reaction Ru(Me-amd)* + O* → Ru* + CH3NC(CH3)(O)NCH3* on Ru(10-11), Me-amd: N,N'-dimethylacetamidinate | RPBE//rev-vdW-DF2 | activation barrier from the separately adsorbed reactants 2.30 eV
reaction Ir(Cp)* + H* → Ir* + CpH* on Ir(111) | RPBE//rev-vdW-DF2 (remark: the saddle is only one stage's, and another may be higher; DFT didn't follow the whole path) | activation barrier from the separately adsorbed reactants 2.78 eV
reaction Al(CH3)2* + CuCl* → Al(CH3)2Cl* + Cu* on Cu(111) | RPBE//rev-vdW-DF2 (remark: the path may rise further; a lower minimum lies just before the saddle; only an estimate, as no saddle converged) | activation barrier from the separately adsorbed reactants 0.02 eV
reaction CHCC* + O* → CCC* + OH* on the Mo(111) surface | rev-vdW-DF2 (remark: this method missed its lab check) | activation barrier from the separately adsorbed reactants 1.62 eV
reaction CHCHCHCHCCHC* + O* → CCHCHCHCCHC* + OH* on the Rh(111) surface | optB88-vdW//rev-vdW-DF2 (remark: the same calculation in rev-vdW-DF2 missed its lab check) | activation barrier from the separately adsorbed reactants 1.49 eV
*Ta(CH₃)₃Cl + *Al(CH₃)₂Cl₂ → *Ta(CH₃)₄Cl + *Al(CH₃)Cl₂ on Al-terminated Al₃Ta(110) | optB88-vdW//rev-vdW-DF2 (remark: the same calculation in rev-vdW-DF2 missed its lab check; the saddle is only one stage's, and another may be higher; DFT didn't follow the whole path) | activation barrier from the separately adsorbed reactants 1.91 eV
the reaction MoF6* + H* → MoF5* + HF* on Si-terminated tetragonal MoSi2(112) precovered with 7.3 H per nm², 1.24 nm² cell | RPBE//rev-vdW-DF2 (remark: the surface itself rearranges; the layer rearranges into a higher form than its reference, and a lower one may exist; a ligand has nearly left the adsorbed molecule; a lower path, on which other bonds change too, may exist) | activation barrier from the separately adsorbed reactants 2.01 eV
the reaction Ta(CH3O)2* + H* → Ta(CH3O)* + CH3OH* on Si-terminated TaSi2(10-12) | RPBE//rev-vdW-DF2 (remark: a lower path, on which other bonds change too, may exist) | activation barrier from the separately adsorbed reactants 1.67 eV
reaction Ta(N(CH3)2)4N* + H* → Ta(N(CH3)2)3N* + HN(CH3)2* on N-terminated ε-TaN(10-11) | rev-vdW-DF2 (remark: this method missed its lab check) | activation barrier from the separately adsorbed reactants 2.23 eV
reaction Ti(N(CH3)2)2Cl* + AlH(CH3)2Cl* → Ti(N(CH3)2)2(CH3)Cl* + AlH(CH3)Cl* on Al-terminated γ-TiAl(110) | RPBE//rev-vdW-DF2 (remark: a bond is so stretched that an adsorbate may be little more than its pieces; a lower path, on which other bonds change too, may exist; the barrier may be far too high, as the path may not begin at the reactant's lowest pose) | activation barrier from the separately adsorbed reactants 1.70 eV
surface step HfNCl₂* + H* → HfNCl* + HCl* on the Hf/N-terminated (100) face of HfN | rev-vdW-DF2 (remark: this method missed its lab check; the program warned about an electronic state; freeing the products takes more than this barrier; a much lower path may exist; only an estimate, as no saddle converged; a reactant or product has no intact minimum) | activation barrier from the separately adsorbed reactants 3.05 eV
the reaction Al(N(CH3)2)3* + CuI* → Al(N(CH3)2)3I* + Cu* on Al-terminated θ-CuAl2(001) | optB88-vdW//rev-vdW-DF2 (remark: the same calculation in rev-vdW-DF2 missed its lab check; the saddle is only one stage's, and another may be higher; DFT didn't follow the whole path) | activation barrier from the separately adsorbed reactants 1.24 eV
the reaction cyclo[C(CHCH2)CHCHCHCH]* + O* → cyclo[C(CHCH)CHCHCHCH]* + OH* on Co(0001) | optB88-vdW//rev-vdW-DF2 (remark: the same calculation in rev-vdW-DF2 missed its lab check) | activation barrier from the separately adsorbed reactants 1.16 eV
the reaction MoO(NH)Cl2* + H* → MoO(NH)Cl* + HCl* on Mo/N-terminated β-Mo2N(001) | r²SCAN+rVV10//rev-vdW-DF2 (remark: the same calculation in rev-vdW-DF2 missed its lab check; the program warned about an electronic state; only an estimate, as no saddle converged) | activation barrier from the separately adsorbed reactants 2.47 eV
reaction Ir(EtCp)* + H* → Ir* + EtCpH* on Si-terminated IrSi(011) (axes b < a < c), EtCpH: 1-ethylcyclopentadiene | RPBE//rev-vdW-DF2 (remark: the saddle is only one stage's, and another may be higher; a much lower path may exist; DFT didn't follow the whole path) | activation barrier from the separately adsorbed reactants 2.92 eV
*Al(CH₃)₂BrCl + *TiBr₃ → *Ti(CH₃)Br₃ + *Al(CH₃)BrCl on Al-terminated Al₃Ti(110) | optB88-vdW//rev-vdW-DF2 (remark: the same calculation in rev-vdW-DF2 missed its lab check; the program warned about an electronic state; the saddle is only one stage's, and another may be higher; DFT didn't follow the whole path) | activation barrier from the separately adsorbed reactants 0.90 eV
reaction Ni(dmap)* + H* → Ni* + Hdmap* on Si-terminated NiSi2(111), Hdmap: 1-dimethylamino-2-propanol, dmap: 1-dimethylamino-2-propoxide | RPBE//rev-vdW-DF2 (remark: the saddle is only one stage's, and another may be higher; DFT didn't follow the whole path) | activation barrier from the separately adsorbed reactants 1.56 eV